First-principles data

Pd4CuH4 (space group #87) was studied in PBEsol, where its volume per atom equals 8.9 A^3/atom. NaPb2Zn2V3O12 (space group #142) was studied in r²SCAN+U, where its volume per atom equals 12.9 A^3/atom. KTlRe2O8 (space group I-4) was studied in r2SCAN, where its volume per atom equals 17.6 A^3/atom. Within r2SCAN, Pt3In2S2 (space group #166) is found to have a volume per atom of 19.4 A^3/atom.